According to ωB97X-D3(BJ), gaseous Rh(MeCp)(cod)⁻ (doublet, anion of: (1,5-cyclooctadiene)(methylcyclopentadienyl)rhodium) (remark: the ion is at best metastable) has a shortest Rh-C distance (center to ligand) of 2.117 Å, a longest Rh-C distance (center to ligand) of 2.683 Å and a MeCp-Rh-cod angle of 179 degrees.
According to LAK on r2SCAN geometries, Si (Fd-3m) with As on 3.12% of the Si sites (1.5×10²¹ cm⁻³) (periodic array of neutral dopants, at the undoped r2SCAN lattice, no spin-orbit coupling) (remark: not checked against measurements) has a shift of the valence band edge on doping (aligned at the host's cores) of -0.102 eV, a spectral weight kept by the valence band edge of 99 %, a share of the valence band edge on As of 3.0 %, a shift of the conduction band edge on doping (aligned at the host's cores) of -0.116 eV, a spectral weight kept by the conduction band edge of 93 % and a share of the conduction band edge on As of 7.2 %.
According to r2SCAN+rVV10, a free-standing (110) film of 6 cation layers cut from non-polar orthorhombic (Pbcn) Hf0.5Zr0.5O2 (indexed on a 5.0 × 5.7 × 5.2 Å cell, Hf and Zr in alternate planes, bare) (remark: not checked against measurements) has a mean bond length in cation layer 1 (counted from the surface, mean of both faces) of 2.063 Å, a mean bond length in cation layer 2 (counted from the surface, mean of both faces) of 2.087 Å and a mean bond length in cation layer 3 (counted from the surface, mean of both faces) of 2.089 Å.
According to ωB97M(2)//PBE0-D3(BJ), the gas-phase reaction InMe2(dmp) → InMe(dmp) + Me (dmp: 3-dimethylaminopropyl) (remark: not checked against measurements) has a bond dissociation enthalpy at 298 K of 279.9 kJ/mol.
According to optB86b-vdW on r2SCAN geometries, Ru dissolved in Zr (zirconium) in P6₃/mmc (remark: the same calculation in r2SCAN missed its lab check) has an equilibrium activation energy of diffusion as an interstitial, from its most stable site of 0.95 eV.
According to GGA-PBEsol, polar orthorhombic (space group No. 29) Hf₀.₅Zr₀.₅O₂ co-substituted with Al (3.12% of cation sites) and Y (3.12% of cation sites) plus compensating O-site vacancies (1.56% of O sites) (zero stress, single Hf₁₅Zr₁₅AlYO₆₃ SQS, single domain, axis 1 ∥ long axis, axis 3 ∥ P (fluorite reference)) (remark: not checked against measurements) has a piezoelectric constant d33 of -2.2 pm/V, a piezoelectric constant d31 of -3.0 pm/V, a piezoelectric constant d32 of -2.2 pm/V, a piezoelectric constant d15 of -2.5 pm/V, a piezoelectric constant d24 of 10.4 pm/V and a piezoelectric constant d33,f of a clamped film (along c) of -3.86 pm/V.
At the r²SCAN level, P at the (10-11)[1-210] symmetric tilt grain boundary in hcp Ru (one solute atom per 0.66 nm²) (remark: not checked against measurements) shows a free-surface segregation energy from a substitutional site in bulk Ru (negative if bound) (solute left where the cleavage finds it) of -2.39 eV.
At the LAK on r2SCAN geometries level, an O atom (bonded to 1 In and 3 Zn; 3.09 Å from the defect) at interstitial H (charge -1; as H on metal; nearest metals Zn at 1.6 Å, Zn at 1.9 Å, In at 2.7 Å, Zn at 2.9 Å and Zn at 2.9 Å) in amorphous In-Zn oxide (In:Zn = 1:3) (remark: such values missed their lab check; a learned potential made the glass; usually not the lowest form at this charge; includes a lasting rearrangement of the glass) shows a quadrupole coupling C_Q of ¹⁷O of 0.91 MHz.